Calculated properties

Formula & Symmetry & System & Method & Remark & Calculated band gap [eV] \\
\hline
Ti-Pd-Au compound TiPdAu & I4mm & - & hybrid DFT (HSE06) & - & 0.00 \\
ordered Mg$_2$IrGe$_{0.5}$Si$_{0.5}$(11$\bar{2}$0) slab & P$\bar{6}$m2 & t$_{film}$ = 8.4 Å & hybrid DFT (HSE06) & - & 0.00 \\
scandium indium chromium oxide ScInCrO$_6$ & Fmm2 & - & GW (G0W0@r2SCAN) & - & 3.64 \\
Co-Ni compound CoNi$_2$ & Immm & (001) surface, t$_{film}$ = 11.0 Å & hybrid DFT (HSE06) & - & 0.00 \\
Ru-Rh compound Ru$_5$Rh & C2/m & - & hybrid DFT (HSE06) & - & 0.00 \\
Li2NbVSe4 & P-6m2 & (11-20) surface, 8.6 Å film & HSE12s & doubtful & 0.21 \\
V-Ru-Fe compound V$_5$Ru$_2$Fe & I4/mmm & (100) surface, t$_{film}$ = 8.3 Å & HISS & - & 0.00 \\
calcium chromium oxide CaCr$_2$O$_6$ & C2/m & - & PBEsol+DMFT & - & 0.28 \\
ordered SrBa$_{0.5}$Ca$_{1.5}$NSb & Fmmm & - & hybrid DFT (HSE06) & - & 0.74 \\
Mg-Ni-In compound MgNiIn & Pnma & (010) surface, t$_{film}$ = 8.6 Å & DFT (PBEsol) & - & 0.00 \\
Ti-Ta-Ru-Cu compound Ti$_2$Ta$_2$Ru$_3$Cu & R3m & (11$\bar{2}$0) surface, t$_{film}$ = 4.4 Å & r2SCAN+D3(BJ)-ATM & - & 0.00 \\
Ca-Mg-Sn compound CaMg$_5$Sn$_6$ & - & thin (010)-oriented layer, approximately 14 Å in thickness, {110}-oriented in the parent tetragonal frame, silver in place of the outermost magnesium & hybrid DFT (HSE06) & - & 0.00 \\